DFT-PBEsol gives an anatase cell of 8 TiO2 units with lanthanum replacing 2 of the titanium atoms and 2 Li in the interstices (minimum-energy configuration among those examined, no residual stress, sp. gr. P-1, anatase parent-cell axes (a ≤ b), monodomain at constant strain and 0 K) (remark: the same calculation in r2SCAN+rVV10 missed its lab check; the anatase cell is partly reconstructed) a smallest principal component of the static permittivity tensor of 27.4, a middle eigenvalue of the static dielectric tensor of 39.8 and a max. principal static k-value of 54.4.
a mean-field microkinetic model on rev-vdW-DF2 (worse than guessing on published processes) predicts that Rh thermal ALD on Rh(111) with Rh(C2H4)2(acac) as precursor and Al(CH3)3 as co-reactant (doses: 10 Pa for 2 s then 100 Pa for 10 s, with 5 s purges, acac: acetylacetonate) (remark: this model missed its lab check; the model has no sink for the precursor's carbon, so any that stays limits growth; saturation is unsure, as dense layers rebuild the surface; no growth of Rh, with solid C favoured; that may be false, as this functional puts deposition too far uphill) has a net growth per cycle of rhodium at a deposition temperature of 100 °C of 0.00 atoms/nm² and a net growth per cycle of rhodium at a deposition temperature of 200 °C of 0.00 atoms/nm².
harmonic transition-state theory on rev-vdW-DF2 gives the dissociation of adsorbed CH2CCHC into adsorbed CHCCHC and H on Ni(111) (remark: this method missed its lab check on barriers) a base-10 logarithm of the forward reaction rate constant in s⁻¹ at 200 °C of 8.3, a base-10 logarithm of the forward reaction rate constant in s⁻¹ at 300 °C of 9.2, a base-10 logarithm of the forward reaction rate constant in s⁻¹ at 400 °C of 9.8 and a 300 °C reverse rate constant per site at unit coverages, log10(k/s⁻¹) of 5.7.
HSE06 ΔSCF on r2SCAN+rVV10 geometries gives an F atom (bonded to C, and to Hf of the surface) of intact adsorbed CHF3 on hydroxylated monoclinic HfO2(-111), with 2.3 terminal OH and 2.3 bridging OH per nm² (coverage 0.76 per nm²) (remark: not checked against measurements) a F 1s binding energy shift relative to F bonded to C in gas-phase CHF3 of -1.20 eV.
r2SCAN+rVV10 predicts that SiF4 adsorbed on TiN(111), with a full layer of O in the places of the next N (coverage 1.08 per nm², intact) (remark: not checked against measurements; an idealized termination) has an E_ads (negative for stable adsorption) of -0.33 eV.
optB88-vdW//rev-vdW-DF2 gives SiF3* dissociation to SiF2* + F* over the Ru/Si-terminated CsCl-type RuSi(110) slab (remark: the same calculation in rev-vdW-DF2 missed its lab check) an energy barrier for the surface reaction from the adsorbed initial state of 0.81 eV.
hybrid DFT (HSE06) gives interstitial H in diamond cubic Si (space group Fd-3m) (charge 0, spin 1/2, about D3d symmetry, nucleus: Si with 1 H at 1.62 Å and 3 Si at 2.32 Å, with the most spin, mean of 2 alike) (remark: this charge is never the stable one; probably depends on the cell's size; the isotropic part lacks core polarization) an isotropic ²⁹Si hyperfine parameter A_iso of -96.9 MHz and an anisotropic ²⁹Si hyperfine constant b (A∥ = a + 2b) of -22.5 MHz.
hybrid DFT (HSE06) gives hydrogen interstitial close to the amorphous HfO2/amorphous InGa3Zn2O8 interface (host a-InGa3Zn2O8, depth from interface 1: 0.2 Å, bonded neighbors: 1 O at q = +1, 1 Hf and 1 Zn at q = -1) (remark: one site in one model) a total spin magnetization in charge state -1 of 0.00 Bohr magnetons, a shortest bond length of the H atom, to Zn, charge state -1 of 1.575 angstrom and an IAO atomic charge of H for the defect in charge state -1 of -0.43 e.
DFT (r2SCAN) gives O vacancy with 2 added H atoms near the amorphous Al2O3/amorphous In3GaZn2O8 interface (a-Al2O3 side of interface 2, d = 0.4 Å) (remark: one site in one model; the passivant doesn't stay bonded at the defect; the defect moves or rebonds away from this site; its depth differs with its charge; this method missed its lab check) an O–H bond length in charge state +4 of 0.979 angstrom, a harmonic O-H bond-stretching frequency, q = +4 of 3520 cm^-1, an anharmonic ν̃(O–H) stretch, charge state +4 of 3311 cm^-1, a harmonic O-D stretch wavenumber at charge state +4 of 2563 cm^-1 and an anharmonic stretch wavenumber of the O-D bond, charge +4 of 2451 cm^-1.
r2SCAN with semicore states predicts that an O atom (bonded to 1 Ga and 3 Zn at 1.92 to 2.08 Å) in amorphous InGaZnO4 of low density (5.53 g/cm³) (defect-free, quenched sample 6) (remark: such values missed their lab check; a learned potential made the glass) has an electric quadrupole coupling constant C_Q of the O-17 nucleus of -1.85 MHz.
rev-vdW-DF2//r2SCAN+rVV10 gives MgCp2 adsorbed on bare α-Al2O3(0001) (associative (non-dissociative) adsorption at 0.73 nm⁻²) (remark: not checked against measurements; partly dissociated, with a bond stretched by over 18%) an E_ads (negative for stable adsorption) of -3.32 eV.
PBE0-D3(BJ)//ωB97X-D3(BJ) gives the gas-phase dissociative ionization e⁻ + AlCl2(SMe) → AlCl(SMe)⁺ + Cl + 2 e⁻ (remark: not checked against measurements) a thermochemical threshold E_th(0 K) of 12.19 eV.